| crystal | symmetry | case | functional | remark | log₁₀ cv for 50% Ar trapping at 100 °C (cv in vacancies per host atom) | log₁₀ cv for 50% Ar trapping at 400 °C (cv in vacancies per host atom) | log₁₀ cv for 50% Ar trapping at 800 °C (cv in vacancies per host atom) |
|---|---|---|---|---|---|---|---|
| Co | Fm-3m | Ar trapped at a vacancy, ferromagnetic | RPBE | not checked against measurements; the small cell strains the interstitial, raising its energy | -63.8 | -35.0 | -21.6 |
| cubic CoSi2 | Fm-3m | one Ar atom captured by the Co monovacancy | PBEsol on rescaled r2SCAN geometries | not checked against measurements | -18.9 | -10.3 | -6.3 |